Simulation summary

Formula & Symmetry & System & Method & Remark & Work function [eV] \\
\hline
Zr$_3$CoSi$_2$ & Pnma & (001) face, 10.3 Å film & DFT-PBEsol & - & 4.07 \\
tolbachite (CuCl2) & C2/m & sheet, 2 layers & DFT (LDA) & doubtful & 6.88 \\